## Rb3Bi intermetallic, thin (110)-oriented layer, around 10 Å in thickness
PBEsol+D3(BJ) results
E_vac − E_F: 2.62 eV